Simulation summary

When the Σ7(321)[-111] symmetric tilt GB of CsCl-type RuAl with Ni replacing Ru (segregant areal density 3.0 nm^-2) is calculated with PBEsol + Landauer transport (remark: the same calculation in r2SCAN missed its lab check on pure metals' clean boundaries; may not be converged), the change in specific resistance relative to the clean grain boundary is -0.2 fΩ m², the RA product is 0.871 fΩ m², the average reflection probability R is 54.4 % and the area-normalised Landauer conductance, G/A is 0.6245 ×10¹⁵ S/m². We ran HSE06 hybrid DFT on a complex of a N-on-O antisite and a N-on-O antisite in sinoite (Si2N2O) (ground-state configuration in each charge state) (remark: not checked against measurements) and found that its relaxation volume at charge +2, Fermi level at the top of the valence band is 8.7 Å^3, its ΔV_rel (q = +2, EF = EC) is 27.3 Å^3, its biaxial strain coefficient of the formation energy ((001) plane, tensile strain positive) in charge state +2, Fermi energy at the valence-band maximum is -144 meV/% and its ∂E_form/∂ε for [100] uniaxial loading with free lateral relaxation, tensile strain positive, charge +2, Fermi energy at the VBM is 34 meV/%. When Cr diffusing by the vacancy mechanism in Ni2 Si1 (space group Pnma) (at a Ni lattice site with a paired Ni vacancy, cell axes ordered b < a < c, rich limits bounded by the pure elements or by spontaneously forming vacancies, no competing compounds included) is calculated with r2SCAN meta-GGA (remark: this method missed its lab check; diffusion in real samples may be far faster), the Q with thermal equilibrium vacancies (Ni-rich limit) is 2.62 eV and the Q with thermal equilibrium vacancies (Si-rich limit) is 1.83 eV. We ran TASK on r2SCAN geometries on MgZnO2 (Pmc21) with Mo on 3.12% of the Mg sites (6.6×10²⁰ cm⁻³) (ordered alloy, periodic array of neutral dopants, at the undoped r2SCAN lattice, site symmetry 1, no spin-orbit coupling) (remark: not checked against measurements; another form is close in energy, and other methods may prefer it; dopant states pin the Fermi level, so the carrier count is an estimate) and found that its εF − εc for rigid undoped-host bands at matched electron concentration is 0.491 eV and its DOS at the Fermi level in the rigid-band approximation (undoped host, same electron density) is 1.3e+21 per eV per cm³. When an O atom (bonded to 1 In and 3 Ga at 1.90 to 2.15 Å) in amorphous In-Ga-O with In:Ga = 1:2 (melt-quench model no. 7, without defects) is calculated with LAK on r2SCAN geometries (remark: such values missed their lab check; a learned potential made the glass; the sign means little, as η is near 1), the ¹⁷O quadrupole coupling constant (C_Q) is -3.26 MHz. When SiF3-CH2OH(aq) (prior to attack on the bond marked by the dash) is calculated with ωB97M-V/SMD//B3LYP-D4, the Si-C WBO (bond to leaving group) is 0.80, the IAO net charge q(Si) of the central atom is 2.05 e, the partial charge on the leaving carbon from intrinsic atomic orbital analysis is -0.49 e, the E_HOMO is -10.919 eV and the ε_LUMO (orbital may be diffuse) is 0.806 eV. When a C5H5 overlayer on Al-terminated Ni2Al3(10-11) (slab area 1.93 × 10⁻¹⁴ cm² per cell) is calculated with optB88-vdW//rev-vdW-DF2 (remark: not checked against measurements), the mean formation energy per adsorbate at 0.5 per nm², against CH4(g) and H2(g) is 4.24 eV, the mean formation energy per adsorbate at 1.0 per nm², against CH4(g) and H2(g) is 4.32 eV, the mean formation energy per adsorbate at 1.6 per nm², against CH4(g) and H2(g) is 4.38 eV, the mean formation energy per adsorbate at 2.1 per nm², against CH4(g) and H2(g) is 4.43 eV, the mean formation energy per adsorbate at 2.6 per nm², against CH4(g) and H2(g) is 4.56 eV and the mean formation energy per adsorbate at 3.1 per nm², against CH4(g) and H2(g) is 4.66 eV. When a complex of H at an interstitial site and an Al-on-Hf substitution in ferroelectric orthorhombic HfO2 (charge +1, spin 1/2, about C1 symmetry, nucleus: Hf with 7 O at 2.05 to 2.26 Å, 2.13 Å from the atom with the most spin) is calculated with DD-PBE0 on HSE06 geometries (remark: a lower, rearranged state exists; the electron may be partly the host's own), the integrated spin magnetization in the atom's Voronoi volume is -0.007 electrons. When the bound P–vacancy pair, with the vacancy on the Si site, in Si1 Ti1 (space group Pnma) is calculated with r2SCAN+rVV10 on rescaled r2SCAN geometries (remark: not checked against measurements), the log10 of the vacancy concentration per host atom required to trap 50% of the P at 100 °C is -88.1, the log10 of the vacancy concentration per host atom required to trap 50% of the P at 400 °C is -49.0 and the log10 of the vacancy concentration per host atom required to trap 50% of the P at 800 °C is -30.9. We ran HSE06 ΔSCF on r2SCAN+rVV10 geometries on a surface O atom (bonded to H and Si, and to Sn of the adsorbate; 3.3 Å below the adsorbate-free surface's top heavy atom) beside intact adsorbed SnCl4 on α-cristobalite SiO2 (101) with a trimethylsiloxy grafting density of 2.4 nm⁻² and a surface OH density of 2.4 nm⁻² (adsorption density 0.61 nm⁻²) (remark: its lab check passed, but had no case like this; one of several forms of this termination) and found that its O 1s binding energy (referenced to the vacuum level of the adsorbate-free surface, calibrated to one measured line) is 538.42 eV and its O 1s relative binding energy (substrate line set to zero) is 1.19 eV. We ran transition-state theory on RPBE//r2SCAN+rVV10 on the reaction O-Si(SiCl3)Cl2* + H2O → O-Si(SiCl3)Cl(OH)* + HCl (co-reactant's ligand exchange; following O-H* + Si2Cl6 → O-Si(SiCl3)Cl2* + HCl; the grafted Si is bonded to one O and two OH of the surface; SiCl3 = trichlorosilyl) on (0001) surface of α-Al2O3, hydroxylated with 15.3 bridging OH per nm² (simulation box cross-sectional area: 1.37 nm2) (remark: r2SCAN+rVV10 missed its lab check on barriers; the saddle may be that of another motion) and found that its base-10 logarithm of the forward reaction rate (s⁻¹ per vacant site) for the gaseous reactant at 1 Torr and 100 °C is 2.0, its base-10 logarithm of the forward reaction rate (s⁻¹ per vacant site) for the gaseous reactant at 1 Torr and 200 °C is 2.1, its base-10 logarithm of the forward reaction rate (s⁻¹ per vacant site) for the gaseous reactant at 1 Torr and 300 °C is 2.2, its base-10 logarithm of the forward reaction rate (s⁻¹ per vacant site) for the gaseous reactant at 1 Torr and 400 °C is 2.3, its log10 of the first-order rate constant in s⁻¹ for barrier crossing from the adsorbed state at 100 °C is 7.2 and its log10 of the first-order rate constant in s⁻¹ for barrier crossing from the adsorbed state at 200 °C is 8.3. When an O atom (bonded to 3 Ga; 2.36 Å from the defect) at an O vacancy holding two H (charge 0; as two H on metals; the missing O was bonded to 3 Ga; nearest metals Ga at 2.0 Å, Ga at 2.1 Å, Ga at 2.5 Å, Ga at 3.4 Å and In at 3.5 Å) in amorphous In-Ga-O with In:Ga = 1:5 is calculated with r2SCAN meta-GGA (remark: such values missed their lab check; a learned potential made the glass), the ¹⁷O quadrupole coupling constant (C_Q) is 5.35 MHz and the quadrupole asymmetry parameter η is 0.43.